Crystal, Symmetry, Case, Method, Specific surface energy [J/m^2]
CeRu3B2, P6/mmm, (11-21) surface, r2SCAN, 2.17
(11-21) InCuY surface, P-62m, -, r2SCAN, 1.19
(10-12) Ru3Tc surface, P63/mmc, -, r2SCAN, 3.23
Er2Au, Pnma, (112) surface, r2SCAN, 1.27